Simulation summary

[HSE06] monoclinic HfO2, (La_Hf + Ba_Hf) complex (remark: the host may rearrange around Ba_Hf–La_Hf(0)): net spin moment (charge 0) = 1 μB